Computed values

Mo2Lu2C3 (#12), r2SCAN-relaxed structure, b < c < a
functional: r2SCAN with spin–orbit coupling + Boltzmann transport with a constant mean free path
remark: not checked against measurements
three-axis-averaged transverse orbital Δρ/ρ(0) at Bℓ = 100 T nm (ℓ the mean free path): 1.9 %
three-axis-averaged transverse orbital Δρ/ρ(0) at Bℓ = 1000 T nm (ℓ the mean free path): 66 %
longitudinal orbital MR (three-axis average, field × mean free path = 100 T nm): 0.83 %
longitudinal orbital MR (three-axis average, field × mean free path = 1000 T nm): 26 %

a-In-Ga-O (cation ratio In:Ga = 3:1), Ga atom (bonded to 4 O; 3.97 Å from the defect) at an O vacancy (charge 0; the missing O was bonded to 3 In and 1 Ga; nearest metals Ga at 1.6 Å, In at 1.9 Å, In at 2.4 Å, In at 2.5 Å and In at 3.7 Å)
functional: LAK on r2SCAN geometries
remark: such values missed their lab check; a learned potential made the glass
nuclear quadrupole coupling constant C_Q of ⁷¹Ga: 29.2 MHz

underdense amorphous InGaZnO4 of density 5.24 g/cm³, H atom (neighbours Ga at 1.72 Å (which has 3 O), Ga at 1.74 Å (3 O); nearest O at 2.70 and 2.71 Å) at an O vacancy holding two H (charge +2; as one H on metal and a hydroxyl; the missing O was bonded to 2 Ga and 2 Zn; nearest metals Ga at 1.8 Å, Ga at 1.9 Å, Zn at 2.6 Å, Zn at 3.4 Å and Zn at 3.6 Å)
functional: LAK on r2SCAN geometries
remark: such values missed their lab check, which had only other elements; a learned potential made the glass; includes a lasting rearrangement of the glass
quadrupolar coupling C_Q(²H): 0.079 MHz
EFG asymmetry parameter η: 0.13

amorphous indium gallium zinc oxide with an atomic ratio of In:Ga:Zn = 1:3:2, O atom (bonded to 1 In and 2 Ga; 2.35 Å from the defect) at interstitial H (charge +1; as a hydroxyl; nearest metals Ga at 2.3 Å, Zn at 2.7 Å, In at 2.7 Å, Ga at 2.9 Å and In at 2.9 Å)
functional: r²SCAN
remark: such values missed their lab check; a learned potential made the glass
¹⁷O quadrupole coupling C_Q (eQV_zz/h): 4.96 MHz
EFG asymmetry parameter η: 0.08

gas-phase dissociative electron attachment e⁻ + InMe(OH)2 → In(OH)2 + CH3⁻
functional: ωB97M-V//ωB97X-D3(BJ)
remark: not checked against measurements
thermodynamic threshold (T = 0 K): 2.64 eV

beta-Si3N4 (P63/m), Ge on Si's site, charge -2, Ge relaxed off the site, like an interstitial beside a vacancy, no free-carrier scattering, averaged over directions
functional: HSE06 (partly with r2SCAN force constants) + T-matrix and Boltzmann transport
remark: the same calculation in r2SCAN missed its lab check on dopants that give free carriers; the defect's scattering is probably a little low; may not be converged in the phonon mesh; this method makes the pure crystal's conductivity far too high
κ_lat(300 K) at a defect concentration of 1×10¹⁷ cm⁻³: 203 W/(m K)
kL (300 K, defect conc. 1e18 cm⁻³): 197 W/(m K)
300 K lattice thermal conductivity at a defect density of 1E19 cm-3: 158 W/(m K)
lattice contribution to the thermal conductivity at 300 K with 1 × 10²⁰ defects per cm³: 78.7 W/(m K)

SiMe3(NHSiMe3) adsorbed on Si0.5Ge0.5(100)-(2×1), with one H on each dimer atom, molecular adsorption, coverage 0.82 nm⁻²
functional: RPBE-D3//r2SCAN+rVV10
remark: not checked against measurements; one random arrangement of the alloy
electronic adsorption energy ΔE_ads, exothermic negative: -0.52 eV

the gas-phase reaction NbCl5 + H2O → NbCl4(OH) + HCl
functional: CCSD(T)//PBE0-D3(BJ)
remark: not checked against measurements
molar enthalpy of reaction, Δ_rH_m, at 298 K: -2.0 kJ/mol